DFT results

At the DFT-r2SCAN level, orthorhombic Ti2NbTl (space group Cmcm) shows a formation enthalpy of -0.05 eV atom⁻¹. According to DFT-r2SCAN, orthorhombic La2SnTe (space group Cmcm) has a formation enthalpy of -1.39 eV atom⁻¹. According to r²SCAN+rVV10, orthorhombic Sr2Au3Sn (space group Pmm2) has a formation enthalpy of -0.75 eV atom⁻¹. According to r²SCAN+rVV10, rhombohedral Ti3WC4 (space group R-3m) has a formation enthalpy of -0.78 eV atom⁻¹. At the r²SCANh level, tetragonal Mg23Zn8SnS32 (space group P-42m) shows a formation enthalpy of -1.44 eV atom⁻¹. At the DFT-r2SCAN level, trigonal Mn4RuSi3 (space group P-31m) shows a formation enthalpy of -0.42 eV atom⁻¹. According to DFT-r2SCAN, monoclinic Gd2Os3B5 (space group C2) has a formation enthalpy of -0.55 eV atom⁻¹. At the DFT-r2SCAN level, λ-LaBO3 shows a formation enthalpy of -3.34 eV atom⁻¹. According to DFT-r2SCAN, triclinic Co8AuGe8Te7 (space group P1) has a formation enthalpy of -0.04 eV atom⁻¹. At the DFT-r2SCAN level, orthorhombic NbWB (space group Cmcm) shows a formation enthalpy of -0.56 eV atom⁻¹. At the DFT-r2SCAN level, monoclinic BaCuS3 (space group P2_1) shows a formation enthalpy of -1.07 eV atom⁻¹. At the DFT-r2SCAN level, orthorhombic Zr4SiTe2 (space group Pnma) shows a formation enthalpy of -0.83 eV atom⁻¹. According to r²SCAN+rVV10, hexagonal GaMo3Te3 (space group P6_3/m) has a formation enthalpy of -0.21 eV atom⁻¹. According to DFT-r2SCAN, rhombohedral Ca2RhZn6 (space group R-3m) has a formation enthalpy of -0.34 eV atom⁻¹. According to DFT-r2SCAN, orthorhombic LiCu24Al7 (space group Imm2) has a formation enthalpy of -0.18 eV atom⁻¹. At the DFT-r2SCAN level, cubic MoGa26As27 (space group F-43m) shows a formation enthalpy of -0.40 eV atom⁻¹.